DFT-r2SCAN gives CdRb2F6 [Fm-3m, No. 225] (remark: without LO-TO splitting) a maximum zone-center phonon frequency (no LO-TO splitting) of 472 cm^-1.